First-principles data

Mn2Ga2Se5 [P-3m1] by r2SCAN+rVV10 → electron effective mass 0.17 m_e
Hg3OCl2 [P-1] by r2SCAN+rVV10 → electron effective mass 1.40 m_e